Computed values

reaction RuCp2* → Ru(cyclo[CCHCHCHCH])(Cp)* + H* on Ru(0001) precovered with 10.1 H per nm², 1.59 nm² cell by optB88-vdW//rev-vdW-DF2 (remark: the same calculation in rev-vdW-DF2 missed its lab check on clean surfaces' barriers; the search may have missed a lower arrangement of the layer) -> activation barrier from the adsorbed reactant 0.20 eV, energy of the transition state less that on the clean surface, both relative to the gas 0.09 eV
the reaction CH2NH* → CH2N* + H* on Mo(321) by r2SCAN+rVV10//rev-vdW-DF2 (remark: the same calculation in rev-vdW-DF2 missed its lab check) -> activation barrier from the adsorbed reactant 0.96 eV, energy of the transition state relative to the gas-phase reactant -2.01 eV
reaction Rh(cod)(Cp)* → Rh(cod)* + (Cp)* on Rh(111) precovered with 5.1 H per nm², 1.57 nm² cell, cod: 1,5-cyclooctadiene by r2SCAN+rVV10//rev-vdW-DF2 (remark: the same calculation in rev-vdW-DF2 missed its lab check on clean surfaces' barriers; the path may rise further; only an estimate, as no saddle converged; the slab's lower magnetic state isn't used) -> activation barrier from the adsorbed reactant 0.56 eV